Calculated properties

| compound | space group | system | theory | remark | result | experimental value |
|---|---|---|---|---|---|---|
| diamond cubic Si | Fd-3m | As on Si's site | HSE06 + a hydrogenic model with r2SCAN's band mass | this method missed its lab check | ε(0/+1) − E_v 1.11 eV; E_c − ε(0/+1) 0.03 eV | Si (Fd-3m): defect level below the conduction band 0.05 eV (for As, donor, approximate), defect level below the conduction band 0.054 eV (for As, donor, shallow) |
| cubic TiSrO3 | Pm-3m, No. 221 | Al_i defect | DD-RSH-CAM + a hydrogenic model with r2SCAN's band mass | a lower state may be missing; this method missed its lab check | ε(+2/+3) − E_v 4.27 eV; E_c − ε(+2/+3) 0.00 eV; ε(+1/+2) − E_v 4.27 eV; E_c − ε(+1/+2) 0.00 eV; ε(0/+1) − E_v 4.27 eV; E_c − ε(0/+1) 0.00 eV | - |
| AlN | - | Re_Al defect | DD-RSH-CAM | spin-orbit coupling matters here, and is left out; less sure for a partly filled d or f shell | ε(0/+1) − E_v 3.81 eV; E_c − ε(0/+1) 2.59 eV; ε(-1/0) − E_v 4.64 eV; E_c − ε(-1/0) 1.76 eV; ε(-2/-1) − E_v 5.94 eV; E_c − ε(-2/-1) 0.45 eV | - |
| α-quartz SiO2 | P3221, No. 154 | H_O defect | HSE06 | the host's gap may be too narrow; this method missed its lab check | ε(0/+1) − E_v 4.98 eV; E_c − ε(0/+1) 2.84 eV; ε(-1/0) − E_v 5.26 eV; E_c − ε(-1/0) 2.56 eV | - |
| fluorite CeO2 | - | H_i defect | DD-RSH-CAM | r2SCAN misplaces the host's 4f levels; not checked against measurements | ε(0/+1) − E_v 3.36 eV; E_c − ε(0/+1) 1.78 eV | - |
| tetragonal rutile SnO2 | - | N_i defect | r2SCAN with HSE06 band edges | a lower state may be missing; an unsure finite-size correction; the host's gap may be too narrow | ε(+2/+3) − E_v 1.03 eV; E_c − ε(+2/+3) 1.82 eV | - |
| t-ZrO2 | - | Li_i defect | r2SCAN with HSE06 band edges + a polaron self-interaction correction | a lower state may be missing; the host's gap may be too narrow | ε(0/+1) − E_v 5.45 eV; E_c − ε(0/+1) 0.26 eV | - |
| carbon atom replacing sulfur in a free-standing 1T-HfS2 monolayer | - | - | dielectric-dependent range-separated hybrid r2SCAN | the same atoms are lower as another defect; one charge is never the lowest in HSE06 (negative U); such values missed their lab check | ε(-1/0) − E_v 1.63 eV; E_c − ε(-1/0) 1.43 eV; absolute (0/-1) transition level (vacuum level = 0) -5.87 eV | - |
| beta-Si3N4 | - | Sn_Si defect, spin magnetic moments of 1 and 0 μB in charge states -1 and -2, respectively | HSE06 | one charge is never the lowest (negative U); it has rearranged away from the named sites | ε(-2/-1) − E_v 3.32 eV; E_c − ε(-2/-1) 2.44 eV | - |
| Y on Se's site in free-standing monolayer 2H-MoSe2 | - | - | HSE06 | such values missed their lab check | ε(0/+1) − E_v 0.50 eV; E_c − ε(0/+1) 1.47 eV; absolute (+1/0) transition level (vacuum level = 0) -5.22 eV; ε(-1/0) − E_v 1.44 eV; E_c − ε(-1/0) 0.54 eV; absolute (0/-1) transition level (vacuum level = 0) -4.28 eV | - |
| hexagonal BN | - | O_i defect | HSE06 | a lower state may be missing; a charge may not be stable; the host's gap may be too narrow; this method missed its lab check | ε(-1/0) − E_v 2.59 eV; E_c − ε(-1/0) 2.92 eV; ε(-2/-1) − E_v 2.68 eV; E_c − ε(-2/-1) 2.83 eV | - |
| In on Ga's site in free-standing monolayer GaSe | - | - | r2SCAN+rVV10 | such values missed their lab check | ε(-1/0) − E_v 2.94 eV; E_c − ε(-1/0) -0.35 eV; absolute (0/-1) transition level (vacuum level = 0) -3.15 eV | - |